First-principles data

We ran PW6B95-D3(BJ)//ωB97X-D3(BJ) on gaseous IrH(acac)(OH) (acac: acetylacetonate) and found that its triplet energy relative to the singlet state is 28.3 kJ mol⁻¹.

When gaseous RuOF2 is calculated with PBE0-D3(BJ) (remark: a ground state's spin is unsure), the energy of the triplet relative to the singlet is 1.6 kJ/mol.